Calculated properties

MoB(001) on a Ni(100) substrate by r2SCAN+rVV10 => work of separation 5.19 J/m², shortest distance across 1.99 Å, contact potential -0.376 eV
FeSe2(101) on a BiS2(10-1) substrate by r2SCAN+rVV10 => work of separation 0.799 J/m², shortest distance across 2.29 Å, interface dipole -0.468 eV